DFT results

crystal, space group, system, theory, remark, calculated band gap [eV]
Mo4S3Te5, Cm, -2.25% uniaxial strain along [100], HSE06@PBE, doubtful, 0.64